According to r²SCAN, NdCd (Pm-3m) has an unscreened plasma energy of the conduction electrons of 3.99 eV, an energy of the lowest plasmon mode of 8.72 eV, a plasmonic quality factor −ε1/ε2 at 633 nm of 0.11, an opaque-surface solar absorptance α_sol of 45 %, a luminous transmittance of a 10 nm thick film of 29 % and a mean ε2 over 800–2500 nm (interband only, no Drude term) of 26. According to r²SCAN, CrMn2SbN (P4/mmm) has an unscreened plasma energy of the conduction electrons of 3.20 eV, a smallest principal Drude plasma energy ħω_p of 1.22 eV, an energy of the lowest plasmon mode of 14.87 eV, an opaque-surface solar absorptance α_sol of 48 %, a luminous transmittance of a 10 nm thick film of 22 % and a hyperbolic window width of 0.00 eV. At the r²SCAN level, DyPdTl (P-62m) shows an unscreened plasma energy of the conduction electrons of 3.63 eV, a smallest principal Drude plasma energy ħω_p of 2.77 eV, an energy of the lowest plasmon mode of 11.45 eV, an opaque-surface solar absorptance α_sol of 44 %, a luminous transmittance of a 10 nm thick film of 24 % and a hyperbolic window width of 0.00 eV. According to r²SCAN, HfMo4 (C2/m) has an unscreened plasma energy of the conduction electrons of 6.36 eV, a smallest principal Drude plasma energy ħω_p of 5.66 eV, an energy of the lowest plasmon mode of 10.87 eV, a plasmonic quality factor −ε1/ε2 at 633 nm of 0.12, an opaque-surface solar absorptance α_sol of 33 % and a luminous transmittance of a 10 nm thick film of 15 %. At the r²SCAN level, YScNiCu (Amm2) shows an unscreened plasma energy of the conduction electrons of 3.95 eV, a smallest principal Drude plasma energy ħω_p of 3.00 eV, an energy of the lowest plasmon mode of 13.11 eV, a plasmonic quality factor −ε1/ε2 at 633 nm of 0.32, an opaque-surface solar absorptance α_sol of 39 % and a luminous transmittance of a 10 nm thick film of 30 %. According to r²SCAN, Cu3MoS4 (P-43m) has an unscreened plasma energy of the conduction electrons of 0.95 eV, an energy of the lowest plasmon mode of 0.42 eV, a transparency bandwidth above the plasmon resonance of 0.00 eV, an opaque-surface solar absorptance α_sol of 73 %, a luminous transmittance of a 10 nm thick film of 63 % and a mean ε2 over 800–2500 nm (interband only, no Drude term) of 1.9. According to r²SCAN, Mg2Al (C2/m) has an unscreened plasma energy of the conduction electrons of 7.90 eV, a smallest principal Drude plasma energy ħω_p of 7.54 eV, an energy of the lowest plasmon mode of 12.46 eV, a plasmonic quality factor −ε1/ε2 at 633 nm of 2.4, an opaque-surface solar absorptance α_sol of 11 % and a luminous transmittance of a 10 nm thick film of 17 %. According to r²SCAN, HoRhZn (Pnma) has an unscreened plasma energy of the conduction electrons of 4.05 eV, a smallest principal Drude plasma energy ħω_p of 3.12 eV, an energy of the lowest plasmon mode of 13.69 eV, a plasmonic quality factor −ε1/ε2 at 633 nm of 0.08, an opaque-surface solar absorptance α_sol of 40 % and a luminous transmittance of a 10 nm thick film of 22 %. According to r²SCAN, CuAuSi2 (P2/m) has an unscreened plasma energy of the conduction electrons of 4.66 eV, a smallest principal Drude plasma energy ħω_p of 3.72 eV, an energy of the lowest plasmon mode of 16.52 eV, an opaque-surface solar absorptance α_sol of 51 %, a luminous transmittance of a 10 nm thick film of 30 % and a hyperbolic window width of 0.00 eV. According to r²SCAN, Ca3Mg2Ga4 (C2/m) has an unscreened plasma energy of the conduction electrons of 3.51 eV, a smallest principal Drude plasma energy ħω_p of 2.92 eV, an energy of the lowest plasmon mode of 12.06 eV, a plasmonic quality factor −ε1/ε2 at 633 nm of 0.09, an opaque-surface solar absorptance α_sol of 41 % and a luminous transmittance of a 10 nm thick film of 24 %. At the r²SCAN level, MgCu5Au6 (Immm) shows an unscreened plasma energy of the conduction electrons of 7.99 eV, a smallest principal Drude plasma energy ħω_p of 7.61 eV, a plasmonic quality factor −ε1/ε2 at 633 nm of 2.1, an opaque-surface solar absorptance α_sol of 20 %, a luminous transmittance of a 10 nm thick film of 45 % and a hyperbolic window width of 0.00 eV. At the r²SCAN level, La2Au3Al4Sb (P-4m2) shows an unscreened plasma energy of the conduction electrons of 4.04 eV, a smallest principal Drude plasma energy ħω_p of 2.97 eV, an energy of the lowest plasmon mode of 12.91 eV, an opaque-surface solar absorptance α_sol of 41 %, a luminous transmittance of a 10 nm thick film of 22 % and a hyperbolic window width of 0.00 eV.